When the band of the Hf-O stretch of OH bonded to Hf (mixed with the motion of the slab's own bonds; the highest in wavenumber of 3 such; one mode per cell) at the reacting site before the step Hf-O-H* + SiCl4 → Hf-O-SiCl3* + HCl (earlier: HfCl4 binds at O-H and loses Cl as HCl, then H2O replaces the grafted group's Cl with OH, releasing HCl (three times)) on α-cristobalite SiO$_{2}$(101) surface with 4.9 single silanol groups per nm² (1.6 nm² cell) is calculated with PBEsol (remark: not checked against measurements; less sure, as it couples to atoms that were held; rough, from few k-points), the infrared intensity (per cell, summed over both in-plane directions) is 100 km/mol.